Calculated properties

## CdHgZn2Te3Se in Cm
HSE results
volume: 30.5 Å³ per atom

## Rb₄HCl₂Br in P2/m, monoclinic
PBEsol0 results
calculated smallest direct gap: 5.330 eV